First-principles data

[r2SCAN+rVV10] Mg2(CH2O2N)(BO3) in P21, monoclinic: density = 1.80 g/cm³, energy above competing phases = 78 meV/atom, cohesive energy = 5.37 eV/atom
[r²SCAN] Fe4Os3Ir9 in Pm-3n, cubic: density = 19.11 g/cm³, energy above competing phases = 117 meV/atom, cohesive energy = 6.69 eV/atom, states at Fermi level = 0.92 per eV per atom
[r²SCAN] Mo2NiB2(100) surface in P4/mbm, tetragonal, spin polarisation off: surface energy = 3.17 J/m²
[a learned potential (on structures that it relaxed and DFT didn't)] BaBe5P4 in P-1, triclinic, ion: Be, by: vacancy, directions: 1: migration barrier for Be by vacancies along the easiest path, by a learned potential = 1.08 eV
[r²SCAN] Fe2Se3 in Cmc21: density = 4.72 g/cm³, cohesive energy = 3.69 eV/atom
[r²SCAN] AlSi3C3N in P3m1, (10-10) surface (remark: may be polar): surface energy = 3.03 J/m²
[r²SCAN] NbBe12 in Fm-3c, cubic: bulk modulus = 130 GPa [expt.: NbBe12 (D2b, I4/mmm): bulk modulus = 177 GPa]
[r²SCAN] KTiTe2 in P2/c: volume = 30.4 Å³ per atom
[r²SCAN] InTiN2 in P3, trigonal: formation energy = -0.97 eV per atom
[r2SCAN+rVV10] CuAuTa2Se5 in P21/m: volume = 21.2 Å³ per atom
[r2SCAN+rVV10] AgAsSe3 in Pca21, orthorhombic: theoretical least direct gap = 0.89 eV
[r2SCAN+U] MnFeRuO6 in Pmn21, orthorhombic: bulk modulus = 201 GPa
[r²SCAN] V3Mn4C5(01-11) surface in P-3m1, trigonal: work function = 4.03 eV
[r²SCAN] SrC2 in Pmna, orthorhombic: theoretical least direct gap = 2.39 eV
[r2SCAN+U+rVV10] KMnCl3 in Pnma: net magnetic moment = 0.00 μB per atom
[r2SCAN+rVV10] Ge3Se7 in C2, monoclinic: formation energy = -0.26 eV per atom
[G0W0@HSE06 with spin-orbit coupling] Hf3Sn in Pm-3m, cubic, start: HSE06: margin of the class by G0W0 = 0.31 eV
[r²SCAN] Mg5VO6 in R-3m, rhombohedral: shear modulus = 119 GPa, Young's modulus = 289 GPa
[rev-vdW-DF2] Au2AlP3S12 in P-42m, tetragonal: formation energy = -0.26 eV per atom
[r²SCAN] Cs2Hg3Sn2 in P-43m, cubic: density = 6.22 g/cm³, cohesive energy = 1.50 eV/atom, states at Fermi level = 0.097 per eV per atom
[r2SCAN+U] Mn5GeO12 in Cmmm, orthorhombic: volume = 9.3 Å³ per atom
[r²SCAN] BeB2C2 in Pmc21, orthorhombic: density = 2.29 g/cm³, energy above competing phases = 20 meV/atom, cohesive energy = 6.42 eV/atom
[r2SCAN+U+rVV10] AuCr2SbO4 in R-3m: density = 7.94 g/cm³, energy above competing phases = 210 meV/atom, states at Fermi level = 0.10 per eV per atom
[r²SCAN] InTiWN2 in Amm2, orthorhombic: volume = 13.8 Å³ per atom